Calculated properties

* rhombohedral ScIn2GaO6 (space group R3, #146), -2% strain applied along the [1-100] axis: PBEsol (remark: doubtful) harmonic mean of the directional hole effective masses 1.822 m_0